First-principles data

With PBEsol, we obtain for Ge_Si (next to 2 Co, 2 Ni and 6 Si) in CoNi3Si8 in Cmmm (with 6.25% germanium) a lattice constant a of 7.608 Å, a lattice constant b of 10.74 Å, a lattice constant c of 3.800 Å, a mean distance from the doped site to its 10 nearest neighbours of 2.555 Å and a change in volume per atom of 1.147 %.
With PBEsol, we obtain for a neutral F interstitial in SnGe2 in P3m1 (24-atom cell, Ge-rich) a formation energy of -2.16 eV.
Calculations on Al5Ga3N8 in Cm with PBE yield an energy of mixing from GaN and AlN in the P63mc structure of 4.764 meV/atom.
Measurements on Ni (Fm-3m) find a mean surface energy of 1.9 J/m² (solid-vapour, near melting point). With ADP (force field), we obtain for a (111)-oriented face-centered cubic nickel surface (film thickness 6.0 Å) a surface energy of 2.00 J/m2.
Calculations on an isolated sheet of TaMoSe4 in Cm (thickness 1 layer) with PBE yield a calculated band gap of 0.00 eV.
With PBE, we obtain for a (100)-oriented HfZrNbN3 surface in P2_1/m (film thickness 5.6 Å) a mean distance to the nearest neighbour of 2.029 Å, a distance between the film's outermost nuclei of 4.367 Å and a shortest distance between two atoms of 1.977 Å.
With PBEsol, we obtain for Ga2NP in Pmn2_1 a bulk modulus of 116 GPa.
Calculations on Tl3AsSe2S in Cm with PBEsol yield a hole mass (harmonic mean over directions) of 0.293 m_e, a highest zone-centre vibration of the computed cell of 335.2 cm⁻¹ and an energy of mixing from Tl3AsSe3 and Tl3AsS3 in the R3m structure of 1.768 meV/atom.